{"formula": "Ir", "sg": "Fm-3m", "case": "open step along [11-2] on the (111) surface, unreconstructed, one layer high", "xc": "DFT-PBEsol", "remark": "the same calculation in r2SCAN+rVV10 missed its lab check", "step line energy normalized to that of the B step (close-packed, triangular microfacet)": 1.26, "step formation energy β per unit length extrapolated to infinite terrace width from 5.4–13.6 Å wide terraces [meV/Å]": 295.9}
{"formula": "copper", "sg": "#225", "case": "[1-12]-oriented step edge on the (110) face, not reconstructed, height of one monolayer", "xc": "LDA on rescaled PBEsol geometries", "remark": "the same calculation in r2SCAN+rVV10 missed its lab check; not converged with the slab's thickness or the k-mesh; sensitive to numerical error, as the lowest step costs so little", "step energy anisotropy β(this step)/β(step ∥ [1-10])": 17.1}